Computed values

Q: What does GGA-PBE give for CsRbAu2 (P4/mmm)?
A: The hole mass (harmonic mean over directions) is 0.214 m_e, the shear modulus (Hill average) is 6.71 GPa, the Young's modulus (Hill average) is 16.78 GPa, the elastic constant C11 is 20.54 GPa and the elastic constant C12 is 6.53 GPa.

Task: estimate the PBE+D3(BJ) result for the tantalum tungsten molybdenum selenide TaWMo2Se8 (Pmm2) (biaxial ε_∥ = +2%, (010) plane) (remark: doubtful).
Answer: density of states within about 0.4 eV of the Fermi level 0.262 states/eV per atom